DFT results

When In5AlP5Bi in P3m1 is calculated with PET-OMAD-S (machine-learned potential), the cell volume per atom is 26 Å3/atom.